{"compound": "Ni8PtPdCo2", "space_group": "C2/m", "method": "rVV10", "remark": "doubtful: it includes the strain energy of another functional's geometry", "CoPdNi4–CoPtNi4 mixing energy (Cmmm endmembers as reference) [meV per atom]": -1.999}